First-principles data

[DFT (r2SCAN)] CsTi2AsTe2 in P4/mmm (remark: the magnetic order is undecided): magnetization M = 0.3 μ_B/atom